Q: What does DD-PBE0 on HSE06 geometries give for a substitutional vanadium impurity at the Ga site in zinc-blende gallium arsenide (charge -1, spin 3/2, about C3v symmetry, nucleus: As with 3 Ga at 2.42 Å and 1 V at 2.50 Å, 2.5 Å from the atom with the most spin) (remark: the isotropic part lacks core polarization)?
A: The A$_{iso}$(⁷⁵As) is -25.6 MHz and the b(⁷⁵As) (anisotropic hf term, A∥ = a + 2b) is -3.19 MHz.

Task: estimate the PBEsol on HSE06 geometries result for a substitutional As impurity at the Ga site in 3C-gallium phosphide (charge -1, spin 1/2, about C3v symmetry, nucleus: As with 3 P at 2.40 to 2.42 Å, part of the defect and with the most spin) (remark: a mean over unlike nuclei or directions; the isotropic part lacks core polarization; in a test radical the isotropic part was over 25% off the all-electron value).
Answer: A$_{iso}$(⁷⁵As) 1249 MHz and b(⁷⁵As) (anisotropic hf term, A∥ = a + 2b) 88.5 MHz

Task: estimate the HSE06 result for As on Si's site next to Ga on Si's site in alpha-quartz SiO2 (space group P3221) (charge +1, spin 1/2, about C1 symmetry, nucleus: As with 4 O at 1.65 to 1.68 Å, part of the defect, 4.39 Å from the atom with the most spin) (remark: HSE06, which gave the structure, may spread the hole too far; the isotropic part lacks core polarization; in a test radical the isotropic part was over 25% off the all-electron value).
Answer: A$_{iso}$(⁷⁵As) -1.99 MHz and b(⁷⁵As) (anisotropic hf term, A∥ = a + 2b) 0.15 MHz